[r²SCAN] NbRh3 [Pm-3m], -1% biaxial strain in the (111) plane (remark: without LO-TO splitting): highest zone-center phonon = 236 cm⁻¹
[GGA-PBEsol] rock-salt ZnO [#225], -0.5% axial strain in the [001] direction: lowest optical phonon at the zone centre (negative if imaginary) = 228.4 cm⁻¹